Q: What does PET-MAD-S 1.6 (machine-learned potential) give for Nb<sub>4</sub>TaZrN<sub>6</sub> [Cm]?
A: The formation energy is -1.42 eV atom⁻¹.

Task: estimate the DFT (LDA) result for Hf2Ta3 [C2/m].
Answer: formation energy 0.09 eV atom⁻¹

Task: estimate the DFT (PBE) result for GeSnO<sub>4</sub> [Cmmm].
Answer: formation energy -1.58 eV atom⁻¹

Q: What does DFT (PBEsol) give for GaAl<sub>2</sub>ScO<sub>6</sub> [Cm]?
A: The formation energy is -2.82 eV atom⁻¹.

Q: What does DFT (PBE) give for a sheet of Hf2ZrS5Se [Cm] (1 layer) (remark: doubtful: it includes the strain energy of another functional's geometry)?
A: The formation energy is -1.59 eV atom⁻¹.

Q: What does DFT (PBE) give for Mo3B2 [P4/mbm]?
A: The formation energy is -0.38 eV atom⁻¹.

Task: estimate the DFT (PBE) result for Zr<sub>2</sub>BiNaO<sub>6</sub> [C2/m] (remark: doubtful).
Answer: formation energy -2.51 eV atom⁻¹

Task: estimate the PET-OMAD-S (machine-learned potential) result for AlScN<sub>2</sub> [P4/mmm].
Answer: formation energy -1.57 eV atom⁻¹

Q: What does MACE-MPA-0 (machine-learned potential) give for Hg5SeTe4 [Cm]?
A: The formation energy is -0.19 eV atom⁻¹.

Q: What does DFT (PBEsol) give for Ga<sub>2</sub>Sc [Fd-3m]?
A: The formation energy is -0.57 eV atom⁻¹.

Task: estimate the r2SCAN+rVV10 result for rhombohedral tungsten(IV) sulfide (remark: doubtful: it includes the strain energy of another functional's geometry).
Answer: formation energy -0.97 eV atom⁻¹
Measurements on WS2 (P63/mmc) find a formation enthalpy of -259.41 kJ/mol (298 K).

Task: estimate the MACE-MPA-0+D3(BJ) (machine-learned potential) result for Bi<sub>3</sub>Y<sub>2</sub>SbO<sub>8</sub>Br<sub>2</sub> [I4mm].
Answer: formation energy -2.27 eV atom⁻¹

Task: estimate the DFT (LDA) result for GaAl<sub>2</sub>InAs<sub>2</sub>Sb<sub>2</sub> [Pm].
Answer: formation energy -0.24 eV atom⁻¹

Q: What does PET-MAD-S 1.6 (machine-learned potential) give for SnGeTe<sub>2</sub> [Pmn2<sub>1</sub>] (remark: doubtful: it includes the strain energy of another functional's geometry)?
A: The formation energy is -0.13 eV atom⁻¹.

Q: What does MACE-MPA-0 (machine-learned potential) give for Li<sub>2</sub>CS<sub>3</sub> [C2/c] (remark: doubtful: it relaxed to a cell whose proportions differ from the given one's by over 8%)?
A: The formation energy is -0.51 eV atom⁻¹.

Q: What does PBE+D3 give for GeSi3C3Sn [Cm] (remark: doubtful: it includes the strain energy of another functional's geometry)?
A: The formation energy is 0.30 eV atom⁻¹.